DFT results

compound  functional  remark  common logarithm of the doping limit per cubic centimetre
CdTe, doped with 10^17.3 cm⁻³ As, grown at 500 °C with anion share 0.1  VASP (PBEsol with hybrid band edges)  in holes, at the solubility limit  16.68
Mg-doped (10^18.5 cm⁻³) GaSb alloyed with 10% AlSb and grown at 525 °C with an anion share of 0.2  VASP (PBEsol)  in holes, at the solubility limit  19.65
cubic BN, doped with 10^18.82 cm⁻³ Be, grown at 1100 °C with anion share 0.3 and 10^−1 bar of hydrogen, annealed at 700 °C  Ours   (r2SCAN)  hydrogen from H2 or its compound with the anion, whichever gives it the lower chemical potential; in holes, at the solubility limit  16.86
CuAlO2 (dopant: Mg, doping density: 10^17.5/cm³, growth: 890 °C at anion share 0.8 and Cu share 1)  Ours   (r2SCAN)  in holes, at the solubility limit  20.63
GaP doped to 10^17.5 atoms/cm³ with beryllium and to 10^17.3 atoms/cm³ with sulfur (grown at 1000 °C, anion share 0)  VASP (PBEsol)  in holes, at the solubility limit  20.15
GaAs, doped with 10^18.45 cm⁻³ Be, grown at 660 °C with anion share 0.52  HSE (33% exact exchange) defect energies in mass action  in holes, at the solubility limit  19.73
ZnTe, doped with 10^19 cm⁻³ Li, grown at 900 °C with anion share 1  VASP (PBEsol)  in holes, at the solubility limit  20.38
Zn-doped GaSb (10^19.95 cm⁻³) grown at 700 °C with an anion share of 1  VASP (PBEsol with hybrid band edges)  in holes, at the solubility limit  20.49
Ge, doped with 10^20.12 cm⁻³ Ga, grown at 800 °C  HSE (25% exact exchange in Si, 33% in Ge) defect energies in mass action  in holes, at the solubility limit  20.64
Mg-doped GaSb (10^17.9 cm⁻³) grown at 700 °C with an anion share of 0.5  VASP (PBEsol with hybrid band edges)  in holes, at the solubility limit  19.44
Nb-doped MoSe2 (10^20.7 cm⁻³) grown at 700 °C with an anion share of 0.6  VASP (PBEsol with hybrid band edges)  in holes, at the solubility limit  19.90
GaAs, doped with 10^18.1 cm⁻³ Mg, grown at 1000 °C with anion share 0 and 10^−2 bar of hydrogen, annealed at 500 °C  VASP (PBEsol)  in holes, at the solubility limit  19.75
Na-doped SnS (10^18.46 cm⁻³) grown at 310 °C with an anion share of 1  Ours   (r2SCAN)  in holes, at the solubility limit  20.12
Ge co-doped with Ga (10^19.85 cm⁻³) and Sn (10^20.7 cm⁻³) and grown at 900 °C  Ours   (r2SCAN)  in holes, at the solubility limit  20.95
GaSb with 20% GaAs, doped with 10^19.7 cm⁻³ Zn, grown at 550 °C with anion share 0.42  VASP (PBEsol with hybrid band edges)  in holes, at the solubility limit  19.99
4H-SiC:Ga ([Ga] = 10^18 cm⁻³, growth temperature 1900 °C, anion share 0.8)  Ours   (r2SCAN)  in holes, at the solubility limit  18.68
ZnTe, doped with 10^18.62 cm⁻³ As and 10^18.5 cm⁻³ Al, grown at 1000 °C with anion share 0.66  Ours   (r2SCAN)  in holes, at the solubility limit  20.04
CuInSe2 (dopant: Be, doping density: 10^16/cm³, growth: 950 °C at anion share 0.62 and Cu share 1)  Ours   (r2SCAN)  in holes, at the solubility limit  20.91
BP, doped with 10^19.6 cm⁻³ Be, grown at 1100 °C with anion share 0  HSE (25% exact exchange, 33% in cubic BN) defect energies in mass action  in holes, at the solubility limit  18.67
sample of MoS2 with 10^19.2 P and 10^16.6 O dopant atoms per cubic centimeter that was grown at 1100 °C (anion share 0.55, hydrogen pressure 10^−4 bar) before annealing at 600 °C  HSE06 defect energies with mass action  hydrogen from H2 or its compound with the anion, whichever gives it the lower chemical potential; in holes, at the solubility limit  17.40
WSe2 doped to 10^18.5 cm⁻³ with niobium, grown at 800 °C in 10^−4 bar of hydrogen with the anion chemical potential a fraction 0.6 of the way from the anion-poor to the anion-rich limit, and subsequently annealed at 675 °C  VASP (PBEsol with hybrid band edges)  in holes, at the solubility limit  20.59
Sb-doped MoTe2 (10^15.8 cm⁻³) grown at 800 °C with an anion share of 0.4  VASP (PBEsol)  in holes, at the solubility limit  18.73
Be-doped (10^19 cm⁻³) BAs alloyed with 15% BP and grown at 900 °C with an anion share of 0.5  VASP (PBEsol)  in holes, at the solubility limit  19.77
Si, doped with 10^17.9 cm⁻³ B, grown at 750 °C  Ours   (r2SCAN)  in holes, at the solubility limit  19.24